Simulation summary

PET-OMAD-S (machine-learned potential) predicts that Al<sub>2</sub>B<sub>4</sub>N<sub>3</sub>P<sub>3</sub> (C222, orthorhombic) has a volume of 10.1 Å³ per atom.